Computed values

Task: estimate the DFT-r2SCAN result for Ba₃PuO₆ (barium plutonium oxide) (P2₁/c).
Answer: calculated energy band gap 0.96 eV

Task: estimate the DFT-r2SCAN result for K₉Eu₃Si₁₂O₃₂F₂ (P1̄).
Answer: number of electrons in occupied 3p states per K atom 6.0, occupied K 3p band center relative to the valence band maximum -11.91 eV, number of electrons in occupied 5d states per Eu atom 1.2, occupied Eu 5d band center relative to the valence band maximum -2.99 eV, number of electrons in occupied 4f states per Eu atom 6.2 and occupied Eu 4f band center relative to the valence band maximum -0.69 eV

Q: What does r2SCAN+U+rVV10 give for Cs₃CuMn₂Cl₉ (cesium copper manganese chloride) (C2/m)?
A: The effective mass of electrons along the ab-plane normal is 0.54 m₀, the electron mass parallel to the b-axis is 0.70 m₀ and the electron effective mass me* along the a direction is 4.2 m₀.

Q: What does DFT-r2SCAN give for Zr3NiPd2Zn3 (P-62m)?
A: The Vzz at the Zr nucleus is -2.65 ×10²¹ V/m², the Zr quadrupolar asymmetry parameter ηQ is 0.17, the absolute value of the nuclear quadrupole coupling constant of zirconium is 11.3 MHz, the highest Zr NQR frequency is 3.36 MHz, the Vzz at the Ni nucleus is 0.40 ×10²¹ V/m² and the Ni quadrupolar asymmetry parameter ηQ is 0.00.